Relaxed structures from a DFT study of Rh on Ga's site in Ga3AlP4 (P-43m)

They can include metastable forms and reference structures, such as a clean host or a free molecule. Learned potentials proposed many of the starting structures, and made any amorphous part.

A periodic cell (Al6Ga17P24Rh), relaxed in r2SCAN:
48
Lattice="-5.4595 -5.4595 5.4595 -5.4595 5.4595 5.4595 -5.4595 0 -10.9189" pbc="T T T"
P -6.814 -1.306 -9.539
Ga -8.196 0.061 -8.172
P -9.54 -1.356 -6.836
P -9.574 4.114 -6.79
P -6.928 1.506 -6.749
Ga -8.094 -2.711 -5.556
Al -5.472 0.078 -5.477
Al -10.908 -5.387 -5.445
Al -10.903 -0.054 -5.411
Ga -8.283 2.75 -5.364
P -9.443 -3.97 -4.178
P -6.803 -1.345 -4.131
P -9.595 1.357 -4.051
P -12.172 -1.494 -3.974
Rh -10.91 -2.975 -2.732
Ga -13.607 -0.056 -2.714
Ga -8.225 -0.058 -2.747
Ga -2.726 -0.002 -2.731
Ga -5.463 2.726 -2.719
Ga -10.917 2.763 -2.73
P -9.666 -1.487 -1.476
P -4.087 -1.368 -1.364
P -6.859 1.344 -1.384
P -12.238 1.358 -1.408
P -9.563 4.155 -1.378
Ga -8.21 -2.743 -0.033
Al -10.933 -0.05 -0.041
Al -5.471 0.004 -0.011
Ga -8.201 2.746 -0.025
P -6.839 -1.366 1.34
P -9.55 1.341 1.328
P -9.546 -4.083 1.372
P -12.296 -1.356 1.38
P -4.118 1.373 1.361
P -6.825 4.088 1.365
Ga -5.449 -2.734 2.716
Ga -8.189 -0.004 2.73
Ga -13.635 0.059 2.718
Ga -10.905 2.733 2.702
Ga -5.467 2.729 2.757
P -6.828 -4.079 4.086
P -9.538 -1.366 4.122
P -6.822 1.335 4.133
P -12.256 1.377 4.099
Ga -8.164 -2.743 5.494
Al -10.905 0.006 5.473
Ga -8.171 2.746 5.481
P -9.512 1.345 6.842

A periodic cell (Al6Ga17P24Rh, atomic moments summing to 1.3 μB), relaxed in r2SCAN:
48
Lattice="-5.4595 -5.4595 5.4595 -5.4595 5.4595 5.4595 -5.4595 0 -10.9189" pbc="T T T"
P -6.818 -1.34 -9.543
Ga -8.178 0.049 -8.19
P -9.526 -1.353 -6.829
P -6.833 1.464 -6.82
P -9.575 4.106 -6.8
Ga -8.143 -2.723 -5.497
Al -5.448 0.049 -5.479
Al -10.926 -5.411 -5.442
Al -10.916 -0.041 -5.444
Ga -8.232 2.738 -5.423
P -9.543 -3.999 -4.097
P -6.802 -1.353 -4.121
P -9.57 1.337 -4.075
Rh -10.917 -2.73 -2.727
Ga -13.637 -0.045 -2.729
Ga -8.196 -0.046 -2.733
Ga -2.728 -0.011 -2.73
Ga -10.917 2.732 -2.729
Ga -5.478 2.726 -2.737
P -9.55 -1.457 -1.355
P -4.087 -1.371 -1.359
P -12.264 1.338 -1.384
P -6.84 1.349 -1.373
P -9.556 4.119 -1.375
Ga -8.151 -2.742 0.036
Al -10.918 -0.038 -0.013
Al -5.462 -0.002 -0.002
Ga -8.194 2.733 -0.016
P -9.547 1.351 1.347
P -9.545 -4.089 1.377
P -12.306 -1.354 1.372
P -6.804 -1.362 1.382
P -4.11 1.373 1.356
P -6.826 4.087 1.361
Ga -5.435 -2.732 2.735
Ga -13.653 0.049 2.73
Ga -8.188 -0.004 2.73
Ga -10.905 2.73 2.717
Ga -5.468 2.727 2.742
P -6.828 -4.088 4.081
P -9.572 -1.362 4.079
P -6.825 1.348 4.114
P -12.263 1.374 4.102
Ga -8.221 -2.743 5.421
Al -10.913 -0.002 5.463
Ga -8.178 2.733 5.474
P -6.829 -1.462 6.821
P -9.534 1.351 6.831

A periodic cell (Al6Ga17P24Rh, charge +2), relaxed in r2SCAN:
48
Lattice="-5.4595 -5.4595 5.4595 -5.4595 5.4595 5.4595 -5.4595 0 -10.9189" pbc="T T T"
P -6.798 1.411 -6.865
Ga -8.176 -2.673 -5.476
Al -10.875 0.013 -5.47
Al -5.401 0.009 -5.464
Ga -8.199 2.785 -5.444
P -6.809 -1.349 -4.112
P -9.543 1.373 -4.102
P -9.592 -4.034 -4.039
P -12.24 -1.409 -4.042
Ga -8.159 0.023 -2.78
Rh -10.925 -2.722 -2.719
Ga -13.669 0.019 -2.682
Ga -2.727 -0.02 -2.733
Ga -10.917 2.739 -2.729
Ga -5.456 2.721 -2.716
P -9.592 -1.408 -1.416
P -4.088 -1.373 -1.366
P -12.293 1.376 -1.354
P -6.832 1.352 -1.362
P -9.546 4.083 -1.362
P -15.028 -1.347 -1.345
Ga -8.167 -2.776 0.009
Al -10.959 0.012 0.009
Al -5.461 -0.015 -0.01
Al -0.056 0.013 0.006
Ga -8.18 2.715 0.007
P -9.546 -4.088 1.375
P -12.288 -1.351 1.381
P -6.833 -1.367 1.352
P -9.54 1.342 1.353
P -4.111 1.367 1.364
P -6.821 4.084 1.365
Ga -5.457 -2.74 2.713
Ga -8.186 -0.018 2.729
Ga -2.731 -0.002 2.677
Ga -10.898 2.726 2.715
Ga -5.472 2.725 2.742
Ga -13.642 0.002 2.784
P -6.827 -4.088 4.081
P -9.542 -1.367 4.105
P -4.09 -1.354 4.082
P -6.83 1.342 4.104
P -12.258 1.368 4.093
Ga -8.202 -2.774 5.446
Ga -8.193 2.714 5.45
Al -10.912 -0.014 5.469
P -9.54 1.351 6.821
P -6.828 4.082 6.822

A periodic cell (Al6Ga17P24Rh, charge -2), relaxed in r2SCAN:
48
Lattice="-5.4595 -5.4595 5.4595 -5.4595 5.4595 5.4595 -5.4595 0 -10.9189" pbc="T T T"
P -6.818 -1.313 -9.532
Ga -8.172 0.098 -8.144
P -9.505 -1.369 -6.826
P -6.85 1.527 -6.814
Ga -8.121 -2.799 -5.519
Al -5.501 0.089 -5.506
Al -10.9 -5.372 -5.433
Ga -8.28 2.661 -5.42
P -9.55 -3.934 -4.125
P -6.801 -1.371 -4.145
P -9.613 1.282 -4.055
Ga -5.519 2.729 -2.773
Rh -10.929 -2.75 -2.739
Ga -8.237 -0.13 -2.704
Ga -2.74 -0.011 -2.738
Ga -10.927 2.712 -2.738
P -6.815 -4.085 -1.358
P -4.1 -1.374 -1.36
P -12.245 1.285 -1.424
P -6.863 1.342 -1.392
P -9.579 4.148 -1.403
P -9.549 -1.552 -1.349
Al -10.9 -0.117 -0.054
Ga -8.144 -2.711 0.049
Al -5.481 0.006 -0.001
Ga -8.224 2.746 -0.049
P -12.355 -1.368 1.348
P -9.567 1.344 1.318
P -4.122 1.374 1.343
P -6.841 4.084 1.345
P -9.552 -4.093 1.368
P -6.787 -1.357 1.41
Ga -8.198 0.018 2.723
Ga -13.683 0.101 2.668
Ga -10.918 2.722 2.704
Ga -5.477 2.724 2.739
Ga -5.423 -2.732 2.754
P -9.616 -1.355 4.032
P -6.848 -4.091 4.073
P -6.828 1.345 4.127
P -4.135 4.091 4.124
Ga -8.26 -2.712 5.388
Al -10.919 0.006 5.447
Al -5.5 -0.121 5.497
Ga -8.174 2.748 5.49
P -6.853 -1.559 6.792
P -9.536 1.345 6.832
Ga -8.159 -0.125 8.14

A periodic cell (Al6Ga17P24Rh, charge -2, atomic moments summing to 1.3 μB), relaxed in r2SCAN:
48
Lattice="-5.4595 -5.4595 5.4595 -5.4595 5.4595 5.4595 -5.4595 0 -10.9189" pbc="T T T"
P -6.812 -1.325 -9.539
Ga -8.181 0.036 -8.133
P -9.558 -1.372 -6.816
P -6.872 1.418 -6.778
P -9.555 4.093 -6.818
Ga -8.152 -2.762 -5.491
Al -5.5 0.041 -5.474
Al -10.875 -5.417 -5.444
Al -10.94 -0.045 -5.411
Ga -8.222 2.693 -5.428
P -9.498 -4.043 -4.142
P -6.819 -1.366 -4.1
P -9.579 1.35 -4.063
P -12.204 -1.443 -4.019
Ga -13.607 -0.048 -2.763
Rh -10.915 -2.899 -2.732
Ga -5.464 -2.73 -2.735
Ga -8.226 -0.049 -2.697
Ga -2.728 0.013 -2.73
Ga -10.918 2.728 -2.729
P -6.826 -4.087 -1.363
P -9.63 -1.443 -1.441
P -4.093 -1.359 -1.359
P -12.255 1.351 -1.396
P -6.829 1.372 -1.372
P -9.562 4.135 -1.38
Ga -8.221 -2.681 -0.041
Al -10.894 -0.044 -0.047
Al -5.46 0.021 0.006
Ga -8.203 2.752 -0.021
P -9.557 1.365 1.349
P -9.543 -4.087 1.354
P -12.276 -1.374 1.356
P -6.823 -1.356 1.363
P -4.088 1.373 1.364
P -6.823 4.1 1.362
Ga -10.913 -2.728 2.719
Ga -5.461 -2.729 2.74
Ga -13.649 0.035 2.674
Ga -8.187 0.018 2.73
Ga -5.45 2.73 2.736
P -6.832 -4.087 4.105
P -9.552 -1.355 4.099
P -6.816 1.365 4.111
Ga -8.153 -2.681 5.499
Al -10.916 0.021 5.457
Ga -8.171 2.752 5.48
P -9.545 1.372 6.832

A periodic cell (Al6Ga17P24Rh, charge -4), relaxed in r2SCAN:
48
Lattice="-5.4595 -5.4595 5.4595 -5.4595 5.4595 5.4595 -5.4595 0 -10.9189" pbc="T T T"
P -6.81 -1.337 -9.531
Ga -8.153 0.022 -8.072
P -6.75 1.415 -6.872
P -9.555 -1.392 -6.767
Al -5.524 0.027 -5.481
Ga -8.144 2.629 -5.504
Ga -8.21 -2.827 -5.398
Al -10.954 -0.041 -5.393
P -6.834 -1.373 -4.079
P -9.554 1.348 -4.071
P -9.598 -4.049 -4.034
P -12.215 -1.422 -4.037
Ga -13.586 -0.04 -2.791
Rh -10.906 -2.736 -2.727
Ga -5.481 -2.717 -2.713
Ga -8.229 -0.044 -2.656
Ga -2.722 0.028 -2.721
Ga -10.91 2.705 -2.723
P -6.842 -4.086 -1.36
P -14.98 -1.373 -1.364
P -9.602 -1.424 -1.408
P -12.26 1.35 -1.373
P -6.794 1.405 -1.358
P -9.552 4.122 -1.372
P -4.099 -1.339 -1.346
Al -10.861 -0.042 -0.05
Ga -8.219 -2.646 -0.033
Al -16.293 0.025 0.04
Al -5.447 0.045 0.034
Ga -8.191 2.766 -0.009
P -12.26 -1.394 1.326
P -9.54 -4.093 1.351
P -6.806 -1.329 1.405
P -9.559 1.397 1.371
P -4.053 1.374 1.38
P -6.804 4.121 1.366
Ga -13.659 0.021 2.633
Ga -10.898 -2.707 2.703
Ga -8.182 0.056 2.741
Ga -5.419 2.745 2.73
Ga -5.462 -2.704 2.775
P -6.816 -4.095 4.124
P -9.558 -1.331 4.079
P -6.798 1.4 4.105
Al -10.912 0.044 5.448
Ga -8.134 -2.647 5.505
Ga -8.17 2.765 5.485
P -9.566 1.406 6.836

A periodic cell (Al6Ga17P24Rh, charge -3, atomic moments summing to 0.7 μB), relaxed in r2SCAN:
48
Lattice="-5.4595 -5.4595 5.4595 -5.4595 5.4595 5.4595 -5.4595 0 -10.9189" pbc="T T T"
P -6.819 -1.337 -9.54
Ga -8.169 0.049 -8.121
P -6.81 1.45 -6.85
P -9.534 -1.387 -6.807
Ga -8.176 -2.818 -5.46
Al -5.52 0.05 -5.495
Ga -8.21 2.64 -5.47
Al -10.872 -5.416 -5.436
Al -10.953 -0.084 -5.413
P -9.582 -4.013 -4.09
P -12.263 -1.486 -4.089
P -6.824 -1.379 -4.112
P -9.584 1.316 -4.067
Rh -10.914 -2.742 -2.728
Ga -5.473 -2.73 -2.734
Ga -8.232 -0.083 -2.683
Ga -2.736 0.002 -2.735
Ga -10.922 2.706 -2.733
P -6.838 -4.087 -1.362
P -9.57 -1.465 -1.371
P -4.104 -1.359 -1.355
P -12.26 1.317 -1.402
P -6.83 1.373 -1.38
P -9.57 4.127 -1.385
Al -10.885 -0.074 -0.051
Ga -8.188 -2.676 0.006
Al -5.471 0.021 0.013
Ga -8.21 2.749 -0.031
P -12.311 -1.383 1.333
P -9.568 1.371 1.346
P -9.551 -4.096 1.354
P -6.798 -1.351 1.406
P -4.091 1.37 1.352
P -6.826 4.097 1.35
Ga -10.942 -2.721 2.691
Ga -8.191 0.035 2.728
Ga -13.681 0.051 2.651
Ga -5.454 2.724 2.728
Ga -5.445 -2.729 2.759
P -9.587 -1.348 4.049
P -6.838 -4.101 4.094
P -6.815 1.367 4.113
P -4.105 4.078 4.101
Ga -8.197 -2.679 5.443
Al -10.922 0.019 5.439
Ga -8.179 2.747 5.481
P -9.554 1.364 6.828
Ga -8.146 -0.089 8.131

A periodic cell (Al6Ga17P24Rh, charge -1, atomic moments summing to 0.7 μB), relaxed in r2SCAN:
48
Lattice="-5.4595 -5.4595 5.4595 -5.4595 5.4595 5.4595 -5.4595 0 -10.9189" pbc="T T T"
P -6.802 -1.296 -9.532
Ga -8.174 0.09 -8.154
P -9.514 -1.346 -6.828
P -9.571 4.109 -6.791
P -6.898 1.507 -6.742
Ga -8.086 -2.731 -5.544
Al -5.474 0.087 -5.467
Al -10.89 -5.373 -5.445
Al -10.922 -0.074 -5.406
Ga -8.276 2.729 -5.367
P -9.461 -3.961 -4.172
P -6.794 -1.349 -4.12
P -12.22 -1.518 -4.039
P -9.594 1.334 -4.04
Rh -10.91 -2.934 -2.73
Ga -13.595 -0.082 -2.742
Ga -8.227 -0.083 -2.708
Ga -2.725 0.006 -2.726
Ga -5.478 2.732 -2.725
Ga -10.911 2.754 -2.726
P -9.606 -1.512 -1.41
P -4.084 -1.363 -1.355
P -12.226 1.334 -1.41
P -6.855 1.352 -1.373
P -9.56 4.167 -1.381
P -6.797 -4.069 -1.35
Ga -8.174 -2.705 0.01
Al -10.896 -0.07 -0.041
Al -5.461 0.017 0.001
Ga -8.201 2.763 -0.025
P -9.543 1.352 1.331
P -9.537 -4.071 1.381
P -12.301 -1.352 1.378
P -6.801 -1.35 1.38
P -4.104 1.388 1.358
P -6.82 4.098 1.368
Ga -5.421 -2.722 2.737
Ga -8.18 0.017 2.736
Ga -13.64 0.087 2.702
Ga -10.899 2.734 2.71
Ga -5.461 2.731 2.756
P -6.824 -4.074 4.081
P -9.561 -1.351 4.091
P -6.813 1.349 4.14
Ga -8.187 -2.71 5.453
Al -10.903 0.016 5.468
Ga -8.161 2.758 5.493
P -9.51 1.352 6.842

A periodic cell (Al6Ga17P24Rh, charge -1, atomic moments summing to 2 μB), relaxed in r2SCAN:
48
Lattice="-5.4595 -5.4595 5.4595 -5.4595 5.4595 5.4595 -5.4595 0 -10.9189" pbc="T T T"
P -6.823 -1.364 -9.552
Ga -8.177 0.003 -8.163
P -9.558 -1.371 -6.813
P -6.809 1.378 -6.838
Al -5.47 0.011 -5.47
Ga -8.18 2.707 -5.471
Al -10.905 -5.448 -5.446
Ga -8.195 -2.751 -5.448
Al -10.926 -0.011 -5.442
P -9.568 -4.077 -4.077
P -12.263 -1.381 -4.075
P -6.823 -1.365 -4.097
P -9.553 1.36 -4.09
Rh -10.919 -2.733 -2.726
Ga -5.464 -2.731 -2.73
Ga -8.195 -0.011 -2.719
Ga -2.728 0.002 -2.73
Ga -10.917 2.722 -2.729
P -6.828 -4.095 -1.365
P -15.011 -1.364 -1.362
P -9.57 -1.38 -1.384
P -4.096 -1.363 -1.363
P -12.281 1.361 -1.368
P -6.816 1.37 -1.366
P -9.551 4.097 -1.365
Ga -8.198 -2.707 -0.016
Al -10.908 -0.011 -0.017
Al -5.455 0.009 0.007
Ga -8.188 2.73 -0.004
P -9.546 -4.093 1.359
P -12.278 -1.37 1.354
P -6.818 -1.362 1.369
P -9.553 1.366 1.365
P -4.085 1.365 1.367
P -6.819 4.096 1.363
Ga -10.914 -2.729 2.719
Ga -5.46 -2.731 2.739
Ga -13.656 0.005 2.704
Ga -8.187 0.003 2.729
Ga -5.45 2.73 2.73
P -6.828 -4.094 4.1
P -9.555 -1.361 4.091
P -6.82 1.366 4.094
Ga -8.174 -2.707 5.473
Al -10.92 0.008 5.455
Ga -8.186 2.73 5.461
P -9.557 1.37 6.824
Ga -8.177 -0.012 8.176

A periodic cell (Al6Ga17P24Rh, charge +1, atomic moments summing to 0.7 μB), relaxed in r2SCAN:
48
Lattice="-5.4595 -5.4595 5.4595 -5.4595 5.4595 5.4595 -5.4595 0 -10.9189" pbc="T T T"
P -6.824 -1.344 -9.549
P -6.865 1.45 -6.804
P -9.569 4.107 -6.798
Ga -8.138 -2.695 -5.514
Al -5.434 0.037 -5.47
Al -10.891 -0.018 -5.443
Ga -8.235 2.764 -5.406
P -9.509 -4.013 -4.113
P -6.809 -1.35 -4.12
P -9.57 1.366 -4.079
P -12.224 -1.436 -4.013
Ga -8.191 -0.013 -2.765
Rh -10.917 -2.821 -2.73
Ga -13.646 -0.012 -2.695
Ga -2.727 -0.009 -2.731
Ga -5.458 2.72 -2.719
Ga -10.917 2.75 -2.729
P -9.619 -1.437 -1.44
P -4.088 -1.371 -1.366
P -6.845 1.348 -1.374
P -12.265 1.367 -1.38
P -9.55 4.116 -1.37
Ga -8.184 -2.757 -0.008
Al -10.944 -0.016 -0.013
Al -5.464 -0.005 -0.012
Ga -8.189 2.728 -0.007
P -6.831 -1.365 1.348
P -9.544 1.34 1.344
P -9.545 -4.086 1.371
P -12.287 -1.356 1.38
P -4.114 1.37 1.361
P -6.824 4.086 1.367
Ga -5.455 -2.737 2.718
Ga -8.186 -0.014 2.73
Ga -2.735 0.028 2.71
Ga -10.901 2.729 2.71
Ga -5.47 2.726 2.747
Ga -13.633 0.027 2.75
P -6.828 -4.085 4.087
P -9.545 -1.365 4.111
P -4.086 -1.355 4.084
P -6.826 1.339 4.117
P -12.257 1.374 4.096
Al -5.48 -5.423 5.469
Ga -8.188 -2.756 5.466
Al -10.912 -0.004 5.472
Ga -8.184 2.728 5.464
P -9.531 1.35 6.832

A periodic cell (Al6Ga17P24Rh), relaxed in r2SCAN with forces of up to 0.16 eV/Å left:
48
Lattice="-5.4595 -5.4595 5.4595 -5.4595 5.4595 5.4595 -5.4595 0 -10.9189" pbc="T T T"
Ga -8.085 0.099 -8.207
P -9.478 -1.31 -6.868
P -6.744 1.534 -6.809
P -9.511 4.06 -6.838
Ga -8.132 -2.703 -5.543
Al -10.855 -0.035 -5.442
Al -5.45 0.054 -5.439
Ga -8.168 2.749 -5.4
P -9.523 -4.069 -4.252
P -6.836 -1.344 -4.099
P -9.531 1.361 -4.077
P -12.229 4.128 -4.106
P -12.122 -1.494 -4.022
P -4.084 1.372 -4.047
Rh -10.757 -2.831 -2.733
Ga -5.454 -2.696 -2.714
Ga -13.554 -0.068 -2.727
Ga -8.241 -0.049 -2.695
Ga -2.707 -0.006 -2.722
Ga -10.881 2.748 -2.737
Ga -5.459 2.736 -2.688
P -12.228 1.366 -1.389
P -6.83 -4.057 -1.343
P -9.691 -1.391 -1.298
P -4.071 -1.359 -1.341
P -6.845 1.347 -1.347
P -9.557 4.135 -1.349
Ga -8.213 -2.718 0.034
Al -5.442 0.007 0.007
Ga -8.186 2.751 0.006
Al -10.935 0.041 0.072
P -4.058 1.376 1.338
P -6.808 -1.354 1.37
P -12.287 -1.33 1.43
P -9.537 1.393 1.397
P -6.797 4.091 1.37
Ga -5.396 -2.717 2.711
Ga -8.167 0.011 2.748
Ga -13.686 0.071 2.735
Ga -5.422 2.706 2.725
P -6.78 -4.086 4.061
P -9.52 -1.353 4.123
P -6.785 1.346 4.127
Ga -8.112 -2.734 5.46
Al -10.902 0.018 5.468
Ga -8.15 2.735 5.478
P -9.485 1.338 6.834
Al -10.878 -0.014 10.845

A periodic cell (Al12Ga35P48Rh), relaxed in r2SCAN:
96
Lattice="5.4595 10.9189 5.4595 5.4595 5.4595 -10.9189 -5.4595 10.9189 -5.4595" pbc="T T T"
P 1.242 17.873 -14.909
Ga -0.001 13.672 -13.648
Ga 2.684 16.457 -13.639
Ga 2.708 21.772 -13.615
P 1.368 15.033 -12.283
P 4.116 17.734 -12.258
P 4.08 23.186 -12.275
Al 5.428 5.525 -10.888
Al 5.431 10.887 -10.926
Ga 2.726 13.654 -10.922
Al 0.022 16.432 -10.939
Ga 2.817 19.088 -10.822
P 4.013 9.451 -9.658
P 1.361 12.281 -9.555
P -1.361 15.05 -9.573
P 6.81 12.232 -9.54
P 4.099 15.001 -9.543
P 1.388 17.734 -9.524
P 4.134 20.494 -9.512
Ga 2.779 5.541 -8.202
Rh 5.443 8.411 -8.195
Ga -2.744 10.932 -8.188
Ga 2.736 10.88 -8.222
Ga 5.461 13.621 -8.185
Ga -0.01 13.668 -8.188
Ga 2.739 16.358 -8.164
Ga 0.009 19.099 -8.177
Ga 5.458 19.103 -8.186
Ga 2.733 21.846 -8.18
P 4.224 6.947 -6.911
P 6.778 20.507 -6.871
P 1.356 9.563 -6.833
P 4.111 12.23 -6.832
P -1.395 12.301 -6.809
P 1.374 14.995 -6.806
P 6.819 15.006 -6.829
P 4.098 17.74 -6.813
P 1.367 20.476 -6.821
P 4.09 23.227 -6.823
P 6.89 9.395 -6.736
Ga 8.101 19.109 -5.555
Ga 2.729 2.758 -5.466
Al 0.002 5.474 -5.473
Ga -2.736 8.217 -5.459
Ga 2.762 8.215 -5.492
Al -0.01 10.929 -5.462
Al 5.484 10.86 -5.463
Ga 2.745 13.607 -5.461
Ga 8.19 13.651 -5.458
Al 5.453 16.362 -5.458
Ga 2.727 19.107 -5.453
Al 5.443 21.85 -5.462
Ga -2.773 13.676 -5.435
Al 0.005 16.368 -5.446
P 1.377 6.843 -4.123
P -1.397 9.602 -4.09
P 4.099 9.551 -4.077
P 1.364 12.273 -4.088
P 6.828 12.275 -4.107
P -1.363 15.006 -4.085
P 4.089 15.003 -4.096
P 9.547 15.032 -4.097
P 1.356 17.752 -4.084
P 6.809 17.751 -4.116
P 4.084 20.485 -4.091
Ga -2.734 5.476 -2.743
Ga 2.729 5.474 -2.739
Ga -0.008 8.216 -2.747
Ga 2.735 10.917 -2.716
Ga 0.003 13.639 -2.718
Ga 5.477 13.659 -2.734
Ga 2.729 16.381 -2.73
Ga -0.014 19.114 -2.711
Ga 5.455 19.112 -2.737
P 1.354 4.104 -1.385
P -1.363 6.828 -1.37
P 4.101 6.811 -1.356
P 1.376 9.534 -1.358
P 4.107 12.294 -1.362
P 1.364 15.019 -1.367
P 6.852 15.061 -1.386
P 4.086 17.761 -1.367
P 1.341 20.515 -1.341
Ga 2.724 8.149 0.017
Al 0.014 10.894 0.007
Al 5.459 10.916 0.002
Ga 2.729 13.651 -0.002
Al 0.008 16.383 0.007
P 4.088 9.543 1.36
P 1.361 12.283 1.36
P 6.821 12.3 1.352
P 4.092 15.03 1.352
P 1.362 17.769 1.357
Ga 2.721 10.906 2.717
Ga 5.447 13.653 2.717
P 4.07 12.291 4.069

A periodic cell (Al12Ga35P48Rh, charge +2), relaxed in r2SCAN:
96
Lattice="5.4595 10.9189 5.4595 5.4595 5.4595 -10.9189 -5.4595 10.9189 -5.4595" pbc="T T T"
P 1.337 17.806 -14.988
Ga 2.733 16.389 -13.613
P 4.1 12.264 -12.26
P 1.362 15.009 -12.288
P 4.084 23.196 -12.276
Al 0.001 10.919 -10.914
Ga 2.739 13.656 -10.909
Al 0.033 16.391 -10.921
Al 5.468 16.388 -10.907
Ga 2.734 19.086 -10.916
P -1.37 15.032 -9.569
P 4.095 15.027 -9.553
P 4.083 20.483 -9.564
P 4.172 9.49 -9.463
P 1.382 12.27 -9.55
P 1.361 17.757 -9.549
Rh 5.473 8.153 -8.171
Ga 0.007 13.67 -8.185
Ga 5.463 13.676 -8.185
Ga 2.738 16.39 -8.184
Ga 8.179 16.391 -8.196
Ga 5.461 19.113 -8.185
Ga 2.73 21.841 -8.188
Ga 5.457 24.557 -8.189
Ga 2.733 10.937 -8.134
P 4.108 6.882 -6.86
P 6.772 9.518 -6.894
P 1.349 9.566 -6.826
P -1.378 12.289 -6.822
P 4.103 12.31 -6.819
P 1.367 15.031 -6.824
P 6.829 15.031 -6.82
P 4.092 17.76 -6.821
P 1.368 20.483 -6.826
P 6.842 20.484 -6.808
P 4.096 23.206 -6.82
Ga 2.73 2.731 -5.461
Al 5.422 10.924 -5.462
Ga -2.714 13.707 -5.478
Ga 2.726 13.67 -5.453
Ga 8.18 13.652 -5.468
Al 0.009 16.399 -5.457
Al 5.451 16.388 -5.469
Al 10.879 16.389 -5.463
Ga 2.726 19.119 -5.456
Ga 8.194 19.083 -5.455
Ga 2.712 8.244 -5.445
Al -0.008 10.938 -5.445
P 1.365 6.827 -4.108
P -1.381 9.564 -4.094
P 4.096 9.561 -4.083
P 1.366 12.297 -4.099
P 6.828 12.273 -4.113
P -1.354 15.022 -4.091
P 4.098 15.03 -4.096
P 9.555 15.012 -4.092
P 1.368 17.756 -4.086
P 6.811 17.761 -4.094
P 4.09 20.486 -4.093
Ga 8.177 16.382 -2.772
Ga -2.729 5.464 -2.729
Ga 2.741 5.482 -2.732
Ga 0.005 8.204 -2.718
Ga 5.461 8.198 -2.715
Ga 2.73 10.942 -2.725
Ga 5.454 13.65 -2.744
Ga 0.015 13.659 -2.726
Ga 2.729 16.386 -2.725
Ga -0.01 19.116 -2.731
Ga 5.44 19.119 -2.728
Ga 2.72 21.844 -2.734
P 1.363 4.106 -1.378
P 4.093 6.835 -1.357
P 1.367 9.572 -1.364
P -1.355 12.295 -1.366
P 4.104 12.292 -1.36
P 1.369 15.024 -1.364
P 6.838 15.023 -1.374
P 4.095 17.75 -1.362
P 1.358 20.491 -1.348
Al 0.049 5.465 0.014
Ga 2.737 8.212 -0.004
Al 5.464 10.922 -0.001
Ga 2.735 13.659 -0.003
Al 0.002 16.374 0
Al 5.454 16.379 -0.009
Ga 2.724 19.109 -0.001
P 1.367 6.852 1.368
P 4.093 9.57 1.371
P 1.367 12.304 1.362
P 6.822 12.29 1.362
P 4.093 15.025 1.365
P 1.362 17.747 1.363
Ga 2.738 5.482 2.687
Ga 5.461 13.658 2.714
P 4.097 12.3 4.085

A periodic cell (Al12Ga35P48Rh, charge -2, atomic moments summing to 1.3 μB), relaxed in r2SCAN:
96
Lattice="5.4595 10.9189 5.4595 5.4595 5.4595 -10.9189 -5.4595 10.9189 -5.4595" pbc="T T T"
Ga 2.726 10.923 -13.636
Ga 0.001 13.67 -13.648
P 4.093 12.271 -12.258
P 1.359 15.046 -12.294
P 4.079 17.745 -12.288
P 4.087 23.2 -12.286
Ga 2.683 19.149 -10.961
Ga 2.778 8.226 -10.875
Al 0.01 10.917 -10.924
Al 5.431 10.857 -10.88
Ga -2.727 13.649 -10.917
Ga 2.714 13.653 -10.937
Al -0.045 16.41 -10.941
Al 5.439 16.379 -10.929
Al 5.45 21.84 -10.917
P 1.381 12.275 -9.57
P 6.818 12.262 -9.556
P 4.088 15.008 -9.558
P 1.358 17.744 -9.568
P 6.811 17.735 -9.559
P 4.088 20.472 -9.559
P 6.819 23.203 -9.554
P 4.186 9.463 -9.477
P -1.359 15.005 -9.548
Rh 5.469 8.018 -8.189
Ga 0.015 8.182 -8.187
Ga -2.717 10.915 -8.189
Ga 2.776 10.859 -8.238
Ga 0.023 13.628 -8.219
Ga 5.457 13.629 -8.191
Ga 2.723 16.384 -8.2
Ga 5.459 19.117 -8.19
Ga 2.73 21.845 -8.198
Ga 2.757 5.503 -8.13
Ga 8.142 10.86 -8.147
P 6.733 9.472 -6.895
P -1.308 12.264 -6.861
P 4.057 6.882 -6.764
P 1.378 9.545 -6.824
P 4.095 12.261 -6.828
P 1.366 15.006 -6.837
P 6.824 15.011 -6.828
P 4.102 17.735 -6.827
P 9.557 17.738 -6.814
P 1.363 20.471 -6.831
P 6.828 20.465 -6.821
P 4.101 23.202 -6.827
Ga -2.726 8.19 -5.456
Al 0.013 10.894 -5.472
Al 5.483 10.864 -5.496
Ga -2.691 13.61 -5.503
Ga 2.734 13.631 -5.474
Al -0.005 16.357 -5.461
Al 5.474 16.379 -5.45
Ga 2.735 19.103 -5.466
Ga 2.694 8.15 -5.42
Al -5.414 10.949 -5.443
Ga 8.204 13.661 -5.443
P -4.052 12.334 -4.166
P 1.319 6.808 -4.051
P -1.355 9.547 -4.092
P 4.083 9.551 -4.094
P 1.363 12.277 -4.099
P 6.812 12.28 -4.109
P -1.372 15.009 -4.102
P 4.094 15.006 -4.1
P 9.56 15.047 -4.086
P 1.36 17.737 -4.11
P 6.837 17.741 -4.095
P 4.1 20.467 -4.103
Ga -2.757 10.962 -2.789
Ga 0.002 2.721 -2.718
Ga 2.721 5.446 -2.729
Ga -0.029 8.171 -2.708
Ga 5.452 8.181 -2.74
Ga 2.727 10.906 -2.728
Ga -0.013 13.642 -2.735
Ga 5.465 13.642 -2.725
Ga 2.73 16.376 -2.735
Ga 0.002 19.097 -2.726
P 1.372 4.086 -1.364
P 4.095 6.816 -1.362
P 1.352 9.547 -1.36
P 4.09 12.279 -1.362
P 1.36 15.015 -1.368
P 6.812 15.01 -1.358
P 4.095 17.736 -1.363
P 1.368 20.465 -1.377
Ga 2.717 8.171 0.006
Al 5.458 10.91 0
Ga 2.722 13.643 0.003
Al 5.452 16.367 0.015
P 4.091 9.547 1.363
P 6.823 12.276 1.36
P 4.083 15.005 1.372
Ga 2.735 10.925 2.736
